DFT results

At the MACE-MPA-0 (machine-learned potential) level, CrMoPt6 (space group No. 187) shows a formation enthalpy of -0.22 eV per atom.

According to r2SCAN+SOC, LaY4Al5 (space group P4/mmm) (remark: doubtful: it includes the strain energy of another functional's geometry) has a formation enthalpy of -0.45 eV per atom.

At the r2SCAN+SOC level, Y3PtPd2Sn3 (space group P-62m) (remark: doubtful: it includes the strain energy of another functional's geometry) shows a formation enthalpy of -1.05 eV per atom.

According to PBEsol+D3(BJ), a neutral native aluminum interstitial (Al_i) in AgGaAl5 (space group No. 123) (28-atom cell) has a near-Fermi-level density of states (DOS, window half-width ≈ 0.4 eV) of 0.357 states/eV per atom.

According to HSE06 hybrid DFT, Pd3Si (space group No. 82) has a near-Fermi-level density of states (DOS, window half-width ≈ 0.4 eV) of 0.311 states/eV per atom.

At the r2SCAN meta-GGA level, the KF (110) surface (space group No. 221) (13.5 Å film) shows a valence band maximum below the vacuum level of 5.78 eV. Experiment gives KF (Fm-3m) an ionisation energy of 10.44 eV (photoelectric threshold).

According to HSEsol, oxygen at the arsenic position (O_As) (site 1 of 7) in In3Al4As7 (space group No. 8) (1 in 21) has a computed occupied-unoccupied gap of 0.000 eV.

According to DFT (PBEsol), the Ba6PtAs2 (010) surface (space group No. 12) (4.6 Å film) has an average nearest-neighbour interatomic distance of 2.962 Å, a film thickness t from the outermost nuclear positions of 4.122 Å and a separation of the closest pair of atoms of 2.905 Å.

According to DFT (PBEsol), CoPTe (space group No. 198) (remark: doubtful) has a static k value of 40.7.

According to MS1, a sheet of RaGa2Br6 has a computed width of the largest electronic gap close to EF of 3.830 eV and a computed occupied-unoccupied gap of 3.830 eV.

According to MACE-MPA-0 (machine-learned potential), silver at the tantalum position (Ag_Ta) in Ta2O5 (space group No. 65) (1 in 8) has a ΔE_sub of 12.92 eV.

At the PBEsol+DMFT level, Rh2B (space group No. 58) shows a largest lasting magnetic moment of any d shell in the paramagnetic regime of 0.114 μB, a highest instantaneous on-site magnetic moment of the d electrons of 1.274 μB and a quasiparticle mass enhancement 1/Z of 1.203.

According to PET-OMat-S (machine-learned potential), Sr2Ca2Pt2Pd (space group No. 160) has a formation enthalpy of -0.70 eV per atom.

According to DFT (PBEsol), the Ge5Si (10-10) surface (space group No. 189) (11.9 Å film, hydrogen-capped) has an electron affinity (EA) of 3.57 eV.

At the HSE06+D3(BJ) level, a nanosheet of ScSe5 (space group No. 63) (1 layer) (remark: doubtful: it includes the strain energy of another functional's geometry) shows a formation enthalpy of -0.57 eV per atom.

At the DFT (PBEsol) level, the TaNiGa (11-20) surface (space group No. 187) (8.2 Å film) shows a work function of 4.78 eV.